- As$_{2}$Se$_{3}$ with an amorphous structure, one NH3 molecule, at one cell's lowest site, centred 2.76 Å from the nearest atom of the undisturbed glass, closest contact N to As 2.42 Å, at rest: r2SCAN+rVV10 (remark: a learned potential made the glass) total Bader charge of the molecule 0.11 e, maximum bond length in the molecule 1.023 Å, maximum atomic displacement of the glass 0.78 Å, glass strain energy 0.20 eV
- amorphous TiSi2O6, one H2O molecule, at one cell's lowest site, centred 2.46 Å from the nearest atom of the undisturbed glass, closest contact H to O 2.10 Å, at rest: r2SCAN+rVV10 (remark: a learned potential made the glass; bonds of the glass change) total Bader charge of the molecule 0.05 e, maximum bond length in the molecule 0.974 Å, maximum atomic displacement of the glass 0.83 Å, glass strain energy 0.45 eV